Compound & Symmetry & Theory & Surface energy [J/m2] \\
\hline
AgCdVO$_4$(101) slab & No. 62 & DFT-r2SCAN & 0.69 \\
Sn$_5$O$_6$(100) slab & No. 14 & r2SCAN+rVV10 & 0.21 \\